Computed values

a-InGaZnO (In:Ga:Zn = 4:1:1), O atom (neighbours Ga at 1.87 Å (which has 4 O), Ga at 1.98 Å (4 O), Zn at 2.05 Å (3 O), In at 2.18 Å (5 O); 2.54 Å from the defect) at an O vacancy (charge 0; the missing O was bonded to 2 In, 1 Ga and 1 Zn; nearest metals Zn at 1.7 Å, Ga at 1.7 Å, In at 2.4 Å, In at 2.4 Å and Ga at 3.3 Å) by r2SCAN ΔSCF (remark: not checked against measurements; a learned potential made the glass) → O 1s core-level binding energy shift relative to the O average in the defect-free film 0.96 eV
romarchite (SnO), pair made of F incorporated on the O sublattice and a Sn-site vacancy (F_O–V_Sn), charge -1, atom: O with 3 Sn at 2.10 to 2.12 Å, 2.4 Å from the defect by r2SCAN ΔSCF (remark: such values missed their lab check) → binding-energy shift of the O 1s photoemission peak from its position in the defect-free material -0.63 eV, O 1s initial-state CLS vs. defect-free bulk -0.80 eV, screening contribution to the O 1s binding-energy shift with respect to the pristine crystal 0.17 eV
a-InGaZnO (In:Ga:Zn = 5:1:3), O atom (of a hydroxyl; neighbours In at 2.10 Å (which has 5 O), In at 2.23 Å (6 O); H at 0.969 Å; 0.97 Å from the defect) at interstitial H (charge -1; as a hydroxyl; nearest metals In at 2.5 Å, In at 2.6 Å, In at 2.6 Å, Ga at 2.7 Å and Zn at 3.0 Å) by LAK ΔSCF on r2SCAN geometries (remark: a learned potential made the glass; it may ionize in a larger cell; metals trap two of the electrons, and in HSE06 such forms are almost never as stable as charge +1; without the cell's charged background, about 0.2 eV higher per unit of positive charge) → O 1s core-level binding energy shift relative to the O average in the defect-free film 1.84 eV
a-InGaZnO (In:Ga:Zn = 3:1:1), O atom (neighbours Zn at 2.09 Å (which has 4 O), In at 2.19 Å (5 O), In at 2.25 Å (5 O), In at 2.31 Å (4 O); 2.42 Å from the defect) at an O vacancy holding one H (charge -1; as H on metal; the missing O was bonded to 2 In and 2 Zn; nearest metals Zn at 1.8 Å, Zn at 1.9 Å, In at 2.1 Å, In at 2.6 Å and Zn at 3.7 Å) by r2SCAN ΔSCF (remark: not checked against measurements; a learned potential made the glass; it may ionize in a larger cell; metals trap two of the electrons, and in HSE06 such forms are almost never as stable as charge +1; without the cell's charged background, about 0.2 eV higher per unit of positive charge) → O 1s core-level binding energy shift relative to the O average in the defect-free film -0.38 eV